Calculated properties

At the PBEsol level, LaHgAsO in P4/nmm, tetragonal shows a min. optical phonon freq. at Γ (imag. as negative) of 36.28 cm^-1.
According to PBEsol, Pt2AuAl in P4/mmm, tetragonal (on the lattice of Pt2CuAl) has a min. optical phonon freq. at Γ (imag. as negative) of 103.7 cm^-1.
At the PET-OMat-S (machine-learned potential) level, InNiF6 in R-3 (+3% uniaxial strain along [0001], other dimensions held) shows a min. optical phonon freq. at Γ (imag. as negative) of 114.8 cm^-1.
At the r2SCAN+D3(BJ) level, CsNaOsO4 in I-4, tetragonal shows a min. optical phonon freq. at Γ (imag. as negative) of 73.62 cm^-1, a one-third of the trace of the high-frequency dielectric tensor of 2.487 and a n_avg (long-wavelength limit, mean over directions) of 1.577.
At the HSE06 level, Sn4CdTe5 in I4/m, tetragonal shows a min. optical phonon freq. at Γ (imag. as negative) of -36.71 cm^-1.
At the SevenNet-0 (machine-learned potential) level, NiGaO3 in P6_3/mmc, hexagonal shows a min. optical phonon freq. at Γ (imag. as negative) of 61.70 cm^-1.
According to r2SCAN, InGa3AlN5 in R3m, rhombohedral (+1.6% biaxial strain in the (0001) plane) has a min. optical phonon freq. at Γ (imag. as negative) of 70.39 cm^-1.
At the PET-MAD-S 1.6 (machine-learned potential) level, Y2AlInO6 in Cm, monoclinic (-3% biaxial strain in the (100) plane) shows a min. optical phonon freq. at Γ (imag. as negative) of 89.07 cm^-1.
According to r2SCAN, BeCdHgZnS4 in Pm, monoclinic has a min. optical phonon freq. at Γ (imag. as negative) of 31.86 cm^-1, a one-third of the trace of the high-frequency dielectric tensor of 6.057 and a n_avg (long-wavelength limit, mean over directions) of 2.461.
According to PBEsol, Mg2In3GaO8 in R-3m, rhombohedral (-3.6% biaxial strain in the (11-20) plane, other dimensions held) has a min. optical phonon freq. at Γ (imag. as negative) of 77.09 cm^-1, a one-third of the trace of the high-frequency dielectric tensor of 3.898 and a n_avg (long-wavelength limit, mean over directions) of 1.974.
According to LDA, CuIn4AlTe8 in P-42m, tetragonal has a min. optical phonon freq. at Γ (imag. as negative) of 32.34 cm^-1.
According to r2SCAN, In3AlP2As2 in Amm2, orthorhombic has a min. optical phonon freq. at Γ (imag. as negative) of 47.84 cm^-1.